Calculations on a substitutional phosphorus impurity at the nitrogen site complexed with a nitrogen vacancy in wurtzite gallium(III) nitride (total magnetic moment 1 μB for q = 0 and 0 μB for q = -1) with HISS yield a mass-weighted structural difference ΔQ = (Σ m_i ΔR_i²)^½ between charge states 0 and -1 of 2.73 amu^½ Å and a peak atomic displacement for the 0/-1 charge-state pair of 0.18 Å.
With DFT-HSE06, we obtain for a gallium substitutional complexed with the manganese interstitial in diamond cubic elemental silicon (charge +1, spin 5/2, about C3v symmetry, nucleus: Si with 4 Si at 2.34 to 2.42 Å and 1 Mn at 2.52 Å, 2.52 Å from the atom with the most spin, mean of 3 alike) a Voronoi spin population of the atom of 0.045 electrons, a PAW-sphere s spin population of the atom of -0.002 electrons, a PAW-sphere p spin population of the atom of 0.010 electrons and an integrated d spin density inside the atomic PAW sphere of 0.005 electrons.
With HSE06 on r2SCAN geometries, we obtain for a Ga atom (bonded to 4 O; 2.87 Å from the defect) at an O vacancy with one H 2.3 Å away (charge -1; as H on metal; the missing O was bonded to 3 In; the metals nearest to the vacant site are In at 1.5 Å, In at 1.9 Å, In at 2.3 Å, In at 3.1 Å and In at 3.5 Å) in amorphous mixed oxide of indium, gallium and zinc in the atomic proportions 10:1:1 (remark: such values missed their lab check; a learned potential made the glass; it may ionize in a larger cell; metals trap two of the electrons, and in HSE06 such forms are almost never as stable as charge +1) a C_Q (e²qQ/h) of ⁷¹Ga of -10.6 MHz.
Calculations on an O atom (bonded to 3 In; 3.35 Å from the defect) at interstitial H (charge +1; as a hydroxyl; nearest metals Zn at 2.4 Å, In at 2.6 Å, In at 2.7 Å, In at 3.0 Å and In at 3.1 Å) in amorphous indium zinc oxide with an atomic In:Zn ratio of 5:1 with DFT-r2SCAN (remark: such values missed their lab check; a learned potential made the glass) yield a ¹⁷O QCC (C_Q) of 5.99 MHz and a quadrupole asymmetry parameter η of 0.34.
Calculations on rock-salt GaN co-doped with 25 at.% Ca and 25 at.% Ge (cation basis) (relaxed lattice parameters and positions (zero stress), one Ga₂₄Ca₁₂Ge₁₂N₄₈ SQS, no configurational averaging) with DFT-PBEsol (remark: not checked against measurements) yield an a of 4.449 Å.
Calculations on gaseous ZrBr (name: zirconium monobromide) with binary-encounter-Bethe (BEB) theory on G0W0 levels//ωB97X-D3(BJ) (remark: not checked against measurements; a ground state's spin is unsure) yield a maximum total electron-impact ionization cross section of 11.8 Å² and a position of the maximum in the electron ionisation cross-section of 52 eV.
With r2SCAN+rVV10//rev-vdW-DF2, we obtain for cyclo[C(O)CCHCHCHCH]* + O* → cyclo[C(O)CCCHCHCH]* + OH* on Ir(100) (remark: the same calculation in rev-vdW-DF2 missed its lab check; the barrier may be too low, as DFT didn't follow the whole path) an E_a relative to separately adsorbed reactants of 1.01 eV.
Calculations on a substitutional silicon impurity at the gallium site complexed with a phosphorus vacancy in zinc-blende gallium(III) phosphide (charge +1, spin 1/2, about Cs symmetry, nucleus: Ga with 4 P at 2.36 to 2.37 Å, 7.66 Å from the atom with the most spin, mean of 2 alike) with DFT-HSE06 (remark: this charge is never the stable one) yield a Voronoi spin population of the atom of 0.010 electrons, a PAW-sphere s spin population of the atom of 0.002 electrons, a PAW-sphere p spin population of the atom of 0.006 electrons and an integrated d spin density inside the atomic PAW sphere of 0.001 electrons.
Calculations on an In atom (bonded to 5 O; 3.17 Å from the defect) at interstitial H (charge -1; as H on metal; nearest metals Zn at 1.7 Å, Zn at 1.7 Å, In at 3.2 Å, In at 3.2 Å and Zn at 3.5 Å) in amorphous mixed oxide of indium, gallium and zinc in the atomic proportions 2:1:2 with HSE06 on r2SCAN geometries (remark: such values missed their lab check, which had only other elements; a learned potential made the glass; usually not the lowest form at this charge) yield a C_Q(¹¹⁵In) of 323 MHz.
With DFT-r2SCAN, we obtain for the V_Ni–C complex in nickel disilicide (NiSi₂) (Fm3̄m) (C adjacent to 4 Si, counting the cost of creating the vacancy, diamond as C source, pure Ni as sink for the removed atom) (remark: not checked against measurements) a heat of solution without zero-point correction of 4.39 eV.
Calculations on the reaction Al(hfac)(CH3)2* → Al(hfac)(CH3)* + CH3* on Rh(111) (hfac: hexafluoroacetylacetonate) with harmonic transition-state theory on rev-vdW-DF2 (remark: this method missed its lab check on barriers) yield a log10 of the reverse reaction rate per site in s⁻¹ at unit coverages and 300 °C of 7.6.
Calculations on the gas-phase reaction NiCl2(NCMe) → NiCl2 + MeCN (NCMe: acetonitrile) with CCSD(T)//PBE0-D3(BJ) (remark: the program warned about an electronic state) yield a bond-breaking enthalpy at 298 K of 90.2 kJ/mol.
Calculations on an O atom (bonded to 1 Ga and 3 Zn; 3.56 Å from the defect) at an O vacancy holding one H (charge -1; as H on metal; the missing O was bonded to 2 Ga and 1 Zn; nearest metals Ga at 1.4 Å, Ga at 1.6 Å, Zn at 1.7 Å, Zn at 3.2 Å and Zn at 3.3 Å) in amorphous gallium zinc oxide with an atomic Ga:Zn ratio of 1:5 with DFT-r2SCAN (remark: not checked against measurements; a learned potential made the glass; it may ionize in a larger cell; metals trap two of the electrons, and in HSE06 such forms are almost never as stable as charge +1; without the cell's charged background, about 0.2 eV higher per unit of positive charge; with the core hole its sign may differ) yield an initial-state oxygen 1s core-electron binding energy minus its mean value in the film without defects of 0.62 eV and an initial-state O 1s core-level binding energy shift relative to the same atom in the defect-free structure of 0.05 eV.
Calculations on an N atom (bonded to 2 H and C, and to Hf of the surface) of intact adsorbed MeNH2 on a-HfO₂ with OH coverage of 6.7 nm⁻² (adsorbed at an areal density of 0.84/nm²) with r2SCAN ΔSCF on r2SCAN+rVV10 geometries (remark: not checked against measurements; one small patch, and a learned potential made the glass) yield a core-level N 1s binding-energy shift (relative to N bonded to 2 H and C in gaseous MeNH2) of -0.19 eV, an initial-state part of the N 1s shift (relative to N bonded to 2 H and C in gaseous MeNH2) of 1.51 eV and a final-state (screening) part of the N 1s shift (relative to N bonded to 2 H and C in gaseous MeNH2) of -1.70 eV.
With G0W0@ωB97X-D3(BJ)//ωB97X-D3(BJ), we obtain for gaseous AsH(CF3) (name: hydrido(trifluoromethyl)arsenic) (remark: not checked against measurements) a binding energy of occupied level 13, counted from the highest, with levels of like energy grouped of 23.6 eV, a binding energy of occupied level 14, counted from the highest, with levels of like energy grouped of 38.2 eV and a binding energy of occupied level 15, counted from the highest, with levels of like energy grouped of 40.8 eV.
Calculations on Ge(100)-(2×1) with one SH and one H on each dimer (SH all on the same side of the row) and adsorbed NH₂ (associative (non-dissociative) adsorption at 0.78 nm⁻²) with ωB97M-V//r2SCAN+rVV10 (remark: not checked against measurements; at best metastable, as a reacted form is lower in r2SCAN+rVV10; a bond of the surface opens) yield an E_ad (negative values indicate attraction to the surface) of -1.43 eV.
With B2GP-PLYP-D3(BJ)//ωB97X-D3(BJ), we obtain for gaseous Te(tBu)Cl (name: (tert-butyl)chlorotellurium) (remark: not checked against measurements) a vertical ionization potential of 8.01 eV, an IE_ad of 7.94 eV, an E(neutral) − E(anion) with both at the neutral equilibrium geometry of 0.31 eV, an adiabatic electron affinity (EA_a) of 1.47 eV and an anion vertical detachment energy of 2.47 eV.
With LAK on r2SCAN geometries, we obtain for a Ga atom (bonded to 4 O; 3.97 Å from the defect) at interstitial H (charge -1; as a hydroxyl; nearest metals Zn at 2.5 Å, Ga at 2.5 Å, Zn at 2.6 Å, Ga at 2.7 Å and Zn at 2.8 Å) in amorphous mixed oxide of indium, gallium and zinc in the atomic proportions 1:1:2 (remark: such values missed their lab check; a learned potential made the glass; metals trap two of the electrons, and in HSE06 such forms are almost never as stable as charge +1; includes a lasting rearrangement of the glass) a C_Q (e²qQ/h) of ⁷¹Ga of 13.0 MHz.
Calculations on the removal of one surface atom as H2O(g) on initially clean amorphous Al₂O₃ after adsorption of 5.4 HCl/nm² (in-plane supercell area: 1.11 nm2) with HSE06//r2SCAN+rVV10 (remark: not checked against measurements; a rebuilt layer, which a real surface needn't reach; an upper bound; one patch of a glass that a learned potential made) yield a ΔE_rem (minimum over sites found, any ligands supplied by the surface) of 1.25 eV.
With DFT-r2SCAN, we obtain for Cl on O's site next to Zn on Ga's site in beta-Ga2O3 (C2/m) (charge 0, on the O site with 3 Ga at 1.84 to 1.94 Å and the Ga site with 4 O at 1.84 to 1.87 Å, atom: Zn with 3 O at 1.86 to 1.89 Å and 1 Cl at 2.35 Å, part of the defect) a QTAIM atomic charge of Zn in the ground state of 1.28 e.
Calculations on C5H6 on the Al-terminated NiAl(100) surface with detailed balance with unit sticking on RPBE//rev-vdW-DF2 (remark: the same calculation in rev-vdW-DF2 missed its lab check on binding energies) yield a log10(k_d/s⁻¹) for desorption at 200 °C of 1.9, a log10(k_d/s⁻¹) for desorption at 300 °C of 4.8 and a log10(k_d/s⁻¹) for desorption at 400 °C of 6.8.
With r2SCAN on r2SCAN+rVV10 geometries, we obtain for the reaction Si-C + HCl → Si-Cl + H-C of one molecule with one Si-C bond in hydrogen-free a-SiOC containing 9 at.% carbon (Si₄₂C₁₀O₆₄ cell) (lowest of all such bonds tested) (remark: barely checked against measurements; the glass is a bond-switching model; probably about 0.2 eV too low, to judge by coupled cluster on molecules) a TS energy (relative to the isolated molecule and bare glass) of 1.40 eV.
Calculations on an O atom (neighbours Zn at 1.97 Å (which has 4 O), In at 2.20 Å (3 O), In at 2.23 Å (6 O), In at 2.41 Å (6 O); 2.62 Å from the defect) at an O vacancy (charge 0; the missing O was bonded to 1 In and 2 Zn; nearest metals In at 1.3 Å, Zn at 1.7 Å, Zn at 2.7 Å, Zn at 2.8 Å and Zn at 3.2 Å) in amorphous mixed oxide of indium, gallium and zinc in the atomic proportions 5:1:6 (spectral broadening 1 eV, measured ZnO peak used as the energy calibration standard) with r2SCAN with half a core hole (remark: such values missed their lab check; a learned potential made the glass; includes a lasting rearrangement of the glass) yield an onset energy of the oxygen K-edge NEXAFS spectrum at the 0.25 Mb level of 531.44 eV, a normalized first moment of the O K-edge XAS spectrum over 528–548 eV of 537.85 eV, an O K-edge XAS peak position (1st of 3 peaks) of 533.7 eV, a photon energy of O K-edge absorption peak 2 of 3 of 536.8 eV and an E_peak (O K-edge absorption, peak 3 of 3) of 545.9 eV.
Calculations on the etch step (*O)SiF3 + HF(g) + NH3(g) → *OH + NH3(g) + SiF4(g) (HF breaking the last Si-O back bond, with NH3 as the proton's relay; once the site has reacted with 1 HF) on OH-covered amorphous SiO₂ (4.1 nm⁻²) (Si site with initial d(Si–F) = 1.56, 1.57, 1.57 Å and d(Si–O) = 1.59 Å, 1.45 nm² supercell) with HSE06-D3(BJ)//r2SCAN+rVV10 (remark: r2SCAN+rVV10 missed its lab check on barriers; a barrierless path may exist; a higher saddle may lie on the way; one patch of a glass that a learned potential made; one site of one small amorphous model; the saddle covers only a later part of the step; the surface is metastable, as it has a lower form) yield a barrier height measured from the adsorbed state of 0.62 eV and a transition-state energy relative to the separated reactants of -0.98 eV.
Calculations on a native oxygen interstitial in ordered Hf₀.₅Zr₀.₅O₂ (Pc) (total magnetic moment 0 μB for q = 0 and 1 μB for q = -1) with HISS (remark: a lower electronic state was found; one charge is never the lowest (negative U); such values missed their lab check) yield a vertical optical ionization energy, electron to the conduction band, initial charge state -1 of 6.36 eV.
With r2SCAN+rVV10//rev-vdW-DF2, we obtain for the reaction MoO2(acac)2* → MoO2(acac)* + acac* on Mo(321) precovered with 5.4 CH3 per nm² (1.67 nm² cell, acac: acetylacetonate) (remark: the same calculation in rev-vdW-DF2 missed its lab check on clean surfaces' barriers; the barrier may be far too high, as the path may not begin at the reactant's lowest pose; the layer rearranges into a higher form than its reference, and a lower one may exist; the search may have missed a lower arrangement of the layer; DFT didn't follow the whole path) a transition-state level on the energy profile, with the gas-phase reactant as zero of -4.05 eV.
Calculations on the reaction TiCpCl3* → Ti(cyclo[CCHCHCHCH])Cl3* + H* on Si-terminated C54-TiSi2(111) precovered with 17.6 Ti per nm² (periodic surface cell of 1.36 square nanometres) with harmonic transition-state theory on rev-vdW-DF2 (remark: this method missed its lab check on clean surfaces' barriers; only an estimate, as no saddle converged; may be too fast, as any rise to the separated fragments isn't counted; further bonds break past the saddle) yield a base-10 logarithm of the reactive sticking coefficient at 300 °C of 0.0.
Calculations on F on C's site next to a vacancy of C in 4H-SiC (P63mc) (on the quasi-cubic site of C and the quasi-cubic site of C, net spin 0 μB at charge +3 and 1 μB at charge +2, in a metastable form at charge +3) with DD-r2SCAN (remark: from an extrapolated curve; such barriers missed their lab check, and real ones can be far lower) yield a classical e⁻ capture barrier (CCD curve crossing, q_initial = +3) of 1.57 eV.
With PBEsol on r2SCAN geometries, we obtain for amorphous Mo₂C with one added Ag atom (geometry-optimized from the largest cavities, site average) (remark: not checked against measurements; a learned potential made the glass) a heat of solution relative to bulk Ag of 2.32 eV.
Calculations on an O atom (bonded to 1 Ga and 2 Zn; 3.19 Å from the defect) at an O vacancy holding one H (charge -1; as H on metal; the missing O was bonded to 2 Ga and 1 Zn; nearest metals Ga at 1.8 Å, Ga at 1.9 Å, Ga at 3.1 Å, Ga at 3.1 Å and Zn at 3.3 Å) in amorphous gallium zinc oxide with an atomic Ga:Zn ratio of 2:1 with DFT-r2SCAN (remark: not checked against measurements; a learned potential made the glass; metals trap two of the electrons; without the cell's charged background, about 0.2 eV higher per unit of positive charge; with the core hole its sign may differ) yield an initial-state oxygen 1s core-electron binding energy minus its mean value in the film without defects of -0.70 eV and an initial-state O 1s core-level binding energy shift relative to the same atom in the defect-free structure of 0.27 eV.
Calculations on the ligand transfer F* + SnCl4 → Cl* + SnFCl3, which hands Cl to a top Hf atom (originally bonded to 6 F) on HfF₄(100) (in-plane supercell area: 1.52 nm2) with transition-state theory on HSE06-D3(BJ)//r2SCAN+rVV10 (remark: r2SCAN+rVV10 missed its lab check on barriers; a higher saddle may lie on the way; the products lie above the transition state) yield a log10 of the rate of passing over the activation barrier in s⁻¹ per available site, gas reactant at 1 Torr, 150 °C of 2.0, a log10 of the rate of passing over the activation barrier in s⁻¹ per available site, gas reactant at 1 Torr, 250 °C of 1.6, a log10 of the rate of passing over the activation barrier in s⁻¹ per available site, gas reactant at 1 Torr, 350 °C of 1.3, a base-10 logarithm of the forward rate constant in s⁻¹ at 150 °C, with the adsorbed state as the initial state of 6.5, a base-10 logarithm of the forward rate constant in s⁻¹ at 250 °C, with the adsorbed state as the initial state of 7.5 and a base-10 logarithm of the forward rate constant in s⁻¹ at 350 °C, with the adsorbed state as the initial state of 8.3.
Calculations on an O atom (bonded to 1 In, 1 Ga and 1 Zn at 1.83 to 2.08 Å) in amorphous mixed oxide of indium, gallium and zinc in the atomic proportions 3:1:1 (sample 8, generated by quenching, no defect introduced) with r2SCAN with semicore states (remark: such values missed their lab check; a learned potential made the glass) yield a ¹⁷O QCC (C_Q) of 4.74 MHz.